DFT results

orthorhombic TeO₃ [Pnna] / WC / energy relative to the R-3c structure 18.29 meV/atom